compound	space group	system	observed	functional	result
BaGa4O7	C2/c	neutral O vacancy (site 4 of 4), 24-atom cell	-	HSE06	theoretical largest energy gap near the Fermi level 3.637 eV; theoretical E$_{LUMO}$ − E$_{HOMO}$ 3.637 eV
B$_4$P$_2$AsSb	Pmm2, #25	neutral boron on the phosphorus site, 32-atom supercell	-	PBEsol	theoretical largest energy gap near the Fermi level 0.405 eV; theoretical E$_{LUMO}$ − E$_{HOMO}$ 0.000 eV
HfAg$_2$Rb$_2$S$_4$	C222, #21	antimony at the hafnium position, 1/4 substitution	-	HSE06	theoretical largest energy gap near the Fermi level 0.950 eV; theoretical E$_{LUMO}$ − E$_{HOMO}$ 0.950 eV; cell spin magnetic moment 1 Bohr magnetons; maximum site-projected spin moment 0.159 Bohr magnetons
cubic Hf$_3$N$_4$	I$\bar{4}$3d, #220	-	band gap = 1.8 eV (cubic (c-Hf3N4))	TPSSh	theoretical largest energy gap near the Fermi level 1.663 eV; theoretical E$_{LUMO}$ − E$_{HOMO}$ 1.663 eV